Simulation summary

trigonal Al2InGa3As6 (No. 157), biaxial ε∥ = -0.8%, (0001) plane by GFN1-xTB (tight binding) → lowest optical phonon at the zone centre (negative if imaginary) 32.43 cm⁻¹
rhombohedral Hg2SSe (No. 160), constrained to the Cd2SSe lattice by LDA (remark: doubtful) → shear modulus (Hill average) 12.97 GPa, Young's modulus (Hill average) 36.69 GPa, elastic constant C11 94.49 GPa, elastic constant C12 62.40 GPa, elastic constant C13 57.31 GPa, elastic constant C33 102.2 GPa